{"formula": "rubidium indium hydride RbInH₂", "sg": "#87", "xc": "HSE06", "computed direct band gap [eV]": 2.02}
{"formula": "TeBr2Cl2", "sg": "I-42m", "xc": "r²SCAN+rVV10", "formation energy from the elements [eV/atom]": -0.6}